Computed values

[MACE-MPA-0 (machine-learned potential)] HfZr₄CN₄ (space group R3m): B0 = 257 GPa